With PET-MAD-S 1.6 (machine-learned potential), we obtain for rhombohedral Sc2GeO4 (R-3m) (under 4.5 GPa) an average volume per atom of 12.2 Å^3/atom. With DFT (PBEsol), we obtain for orthorhombic Ti3Co3RuAl intermetallic (C2221) (+6.75% shear, axes [100] and [010]) a density of states N(E) averaged over approximately E_F ± 0.4 eV of 0.801 states/eV per atom, a spin polarisation near the Fermi level of 17.51 %, a max. atomic spin moment m_s of 0.653 μ_B, an E(ε) − E(0) of 17.25 meV/atom and a τ of 6.369 GPa. Calculations on hexagonal tricobalt nitride (+1.6% equibiaxial strain in (10-10)) with r2SCAN meta-GGA yield a density of states N(E) averaged over approximately E_F ± 0.2 eV of 0.962 states/eV per atom, a spin polarisation near the Fermi level of -73.88 % and a max. atomic spin moment m_s of 1.349 μ_B. With DFT-LDA, we obtain for trigonal InSnCrCl6 (indium tin chromium chloride) (P3) (remark: doubtful: it includes the strain energy of another functional's geometry) an enthalpy of formation of -1.13 eV atom⁻¹. Calculations on orthorhombic Pd6CuAl2 intermetallic (Fmmm) with DFT (PBEsol) (remark: without LO-TO splitting) yield a top zone-centre optical mode of 319 1/cm. With v2-sregTM, we obtain for tetragonal WNi7 intermetallic (I4/mmm) a density of states N(E) averaged over approximately E_F ± 0.2 eV of 1.024 states/eV per atom. With MS0, we obtain for orthorhombic calcium magnesium dioxide (Pmmn) (remark: doubtful: it includes the strain energy of another functional's geometry) an enthalpy of formation of -2.92 eV atom⁻¹. With HSE06 hybrid DFT, we obtain for CsB3S5 (P1) (+1.5% uniaxial strain along [100]) a theoretical direct band gap of 3.617 eV, an E(ε) − E(0) of 0.903 meV/atom and a uniaxial tensile stress (negative in compression) of 0.807 GPa. Calculations on tetragonal Y5Ti3N8 (yttrium titanium nitride) (I4/mmm) (ordered, space group C2/m, 58% unlike pairs) with DFT (PBEsol) yield an average volume per atom of 12.3 Å^3/atom. With r2SCAN meta-GGA, we obtain for monoclinic Sr2Pt6Si (strontium platinum silicide) (C2/m) (uniaxial [100] strain of -1.5%) a largest Pt–ligand distance in the first coordination shell of 3.189 Å and an average lateral strain of 0.491 %. Calculations on In3GaAsSb3 (R3m) (-0.8% biaxial strain in the (10-10) plane) with DFT (PBEsol) yield a cell length a of 4.478 Å, a unit-cell parameter c of 43.46 Å, a mass density of 5.682 g/cc, an average nearest-neighbor distance of 2.680 Å, a shortest As–neighbor distance in the first coordination shell of 2.624 Å and a largest As–ligand distance in the first coordination shell of 2.697 Å. Calculations on cubic Zr6AuSn intermetallic (Pm-3) with HSE06 hybrid DFT yield a theoretical band gap of 0.00 eV. With r2SCAN meta-GGA, we obtain for rhombohedral Sc2C3N6 (R-3c) (under 5 GPa) a directional harmonic mean hole mass ⟨1/m_h*⟩⁻¹ of 1.401 mₑ. With PBEsol+DMFT, we obtain for monoclinic HfZr2MoN4 (hafnium zirconium molybdenum nitride) (C2) a largest screened d-shell local moment in the paramagnetic phase of 0.194 μ_B, a max. instantaneous d moment of 1.639 μ_B and a quasiparticle mass renormalisation of 1.117. Calculations on BaSiV2O8 (P-3m1) with HSE12 yield a theoretical band gap of 4.94 eV. With DFT (PBEsol), we obtain for Co4Ni5Pt (Amm2) (+1.8% shear strain between [100] and [001]) a density of states N(E) averaged over approximately E_F ± 0.2 eV of 1.083 states/eV per atom, a spin polarisation near the Fermi level of -67.91 %, a max. atomic spin moment m_s of 1.754 μ_B, an E(ε) − E(0) of 1.742 meV/atom and a τ of 2.816 GPa.